r²SCAN predicts that rhombohedral Sc₄Ni₂IrZn in R3̄m, rhombohedral has a shear modulus of 52.3 GPa, a Young's modulus of 136 GPa, a Poisson ratio of 0.31, a density of 6.94 g/cm³, a hydrostatic bulk modulus of 117 GPa and a universal anisotropy index of 0.02.

r2SCAN+rVV10 gives monoclinic Ba₂GaSe₄ in P2₁/c, monoclinic a shear modulus of 16.7 GPa, a Young's modulus of 43.2 GPa, a Poisson ratio of 0.30, a density of 5.16 g/cm³, a hydrostatic bulk modulus of 35.3 GPa and a universal anisotropy index of 0.79.